[PBE] Zn₃STe₂(010) surface in Cm, slab thickness = 12.6 Å: E_vac − E_CBM = 3.80 eV
[PBEsol] wurtzite MgTe in P63mc, (11-20) surface, 11.4 Å film: E_vac − E_CBM = 3.26 eV
[PBEsol+D3] MgZnNF in P-6m2, (11-20) surface, 3.5 Å film: E_vac − E_CBM = 2.80 eV
[LAK] ferroelectric NaNO₂(010) surface, slab thickness = 8.1 Å: E_vac − E_CBM = 4.39 eV